Computed values

Formula & Space group & Case & Method & Remark & Result & measured \\
\hline
In$_{3}$AgAu$_{3}$Sb$_{2}$ & C222$_{1}$ & - & DFT (PBEsol) & - & E$_{f}$ -0.1 eV atom⁻¹ & - \\
Al$_{2}$Zn$_{2}$FeMn$_{3}$ & Fmmm & - & optPBE-vdW & - & E$_{f}$ -0.1 eV atom⁻¹ & - \\
GaRu$_{2}$Mn & R$\bar{3}$m & biaxially strained by -0.75% in the (10$\bar{1}$0) plane & r2SCAN meta-GGA & - & average volume per atom 13 Å³/atom & - \\
Co$_{2}$Pd$_{3}$Fe$_{3}$ & Pmmm & - & TPSS & - & net spin moment 1.6 Bohr magnetons per atom & - \\
Li$_{2}$RbCsGeO$_{4}$ & P$\bar{1}$ & - & MACE-MPA-0+D3(BJ) (machine-learned potential) & - & bulk elastic modulus 43 GPa & - \\
C$_{10}$Br$_{8}$N$_{2}$ & P2$_{1}$/c & - & DD-RSH-CAM & - & theoretical band-gap energy 4.6 eV & - \\
GaB$_{3}$N$_{2}$P$_{2}$ & - & isolated sheet, uniaxially strained in-plane by +1%, normal to a shortest lattice vector & HSEsol & doubtful & EA 3.3 eV & - \\
ZrNbCN & Pmma & +1% biaxial strain in the (001) plane, other dimensions held & HSE06 hybrid DFT & - & N(E) within ~0.2 eV of E$_{F}$ 0.171 states/eV per atom & - \\
Al$_{6}$Te$_{2}$Se$_{3}$S & P3m1 & biaxially strained by -2% in the (0001) plane & HSE06+D3 & - & average volume per atom 26 Å³/atom & - \\
AlMg$_{3}$N$_{3}$ & P6$_{3}$/mmc & - & DFT (PBEsol) & - & average volume per atom 14 Å³/atom & - \\
Bi4Ti3O12 & I4/mmm & at 5 GPa & r2SCAN meta-GGA & - & a 3.791 Å; c lattice constant 32.12 Å; theoretical density 8.425 g/cm3; mean nearest-neighbour (NN) spacing 2.024 Å; shortest Bi–neighbor distance in the first coordination shell 2.275 Å; largest Bi–ligand distance in the first coordination shell 2.870 Å & Bi4Ti3O12 (Aurivillius, I4/mmm) at ambient pressure: a = 3.866 Å; Bi4Ti3O12 (tetragonal, I4/mmm) at ambient pressure: density 7.96 g/cm³ \\
NiV$_{2}$ & I4/mcm & - & PET-OMat-S (machine-learned potential) & - & lowest optical-branch frequency at the BZ center (negative for an imaginary mode) 148.9 cm-1 & - \\